TiN(111) with a monolayer of O occupying the next N sites and an H:O ratio of 1:3 in that layer, versus amorphous HfO₂ with 6.7 OH per nm², initial uptake of tetrakis(dimethylamido)hafnium after the inhibitor (dimethylamino)trimethylsilane (100 Pa; a full layer wherever it stays), precursor at 10 Pa / transition-state theory on optB88-vdW//r²SCAN+rVV10 (no better than guessing on published processes) (remark: r2SCAN+rVV10 missed its lab check on sticking probabilities; first steps on ideal surfaces, not a film's selectivity; one patch of a glass that a learned potential made; the limits are for a further step that takes 1 s or no time; this approach missed its lab check on selectivity; uptake on HfO2 is rough; uptake on oxidised TiN is rough) / lower limit of log10 of the uptake rate on oxidised TiN over that on HfO2 (150 °C) 1.2 / lower limit of log10 of the uptake rate on oxidised TiN over that on HfO2 (250 °C) 3.1 / upper limit of log10 of the uptake rate on oxidised TiN over that on HfO2 (150 °C) 14.2 / upper limit of log10 of the uptake rate on oxidised TiN over that on HfO2 (250 °C) 13.4